Calculated properties

NbAs (I41md), free-standing 1.18 nm thick (001) film, 8 atomic layers, unlike faces with the top one Nb-terminated, with 8.3 F atoms/nm² adsorbed in an ordered layer on the top face
functional: RPBE on rescaled r2SCAN geometries
remark: this method missed its lab check on elements' work functions
(Φ_top + Φ_bottom)/2: 5.28 eV

N-covered Cu(100) at a coverage of 7.9 N atoms/nm², starting from the clean surface, 1.01 nm² cell
functional: rev-vdW-DF2//r2SCAN+rVV10
remark: r2SCAN+rVV10 missed its lab check on level shifts
work function (WF): 4.90 eV
modification-induced work function change, ΔΦ: 0.14 eV